DFT results

[r2SCAN+rVV10] CO2 [Cmce]: energy relative to the R-3c structure = -1.72 meV/atom
[GGA-PBEsol] Ca4SbBr5 [C2/m], -1.5% uniaxial strain along [010]: mean electron mass = 0.43 m_e
[MS1] Co3PtCu3 [R3m]: net moment = 0.80 μB/atom
[GGA-PBEsol] NiPt2Cu5 [Pmmm]: volume = 12.3 Å³/atom